Q: What does r2SCAN meta-GGA give for O at an interstitial site adjacent to a vacancy on the Al sublattice in tetragonal ZrAl₃ (I4/mmm) (vacancy on the 4e Al site, D023 structure) (remark: not checked against measurements)?
A: The formation energy relative to the most stable O site in the extreme Al-rich limit, where a native defect has zero formation energy is 2.50 eV, the formation energy relative to the most stable O site in the extreme Zr-rich limit, where a native defect has zero formation energy is 0.79 eV and the defect formation energy relative to the lowest-energy O site, with chemical potentials halfway between their extremes is 1.26 eV.

Task: estimate the DFT (PBEsol) result for O at an interstitial site adjacent to a vacancy on the Al sublattice in trigonal Al₃Pt₂ (P3̄m1) (vacancy on the 1a Al site) (remark: not checked against measurements; a lower pair with a displaced host atom isn't counted; only metastable, as the same atoms are lower as a pair).
Answer: formation energy relative to the most stable O site in the extreme Pt-rich limit, where a native defect has zero formation energy 1.43 eV, formation energy relative to the most stable O site in the extreme Al-rich limit, where a native defect has zero formation energy 4.57 eV and defect formation energy relative to the lowest-energy O site, with chemical potentials halfway between their extremes 2.69 eV

Q: What does r2SCAN meta-GGA give for interstitial O next to a vacancy of Si in HfSi2 (Cmcm) (vacancy on the 4c Si site whose nearest neighbor is Si at 2.58 Å) (remark: not checked against measurements)?
A: The formation energy relative to the most stable O site in the extreme Hf-rich limit, where a native defect has zero formation energy is 0.81 eV, the formation energy relative to the most stable O site in the extreme Si-rich limit, where a native defect has zero formation energy is 1.38 eV and the defect formation energy relative to the lowest-energy O site, with chemical potentials halfway between their extremes is 0.81 eV.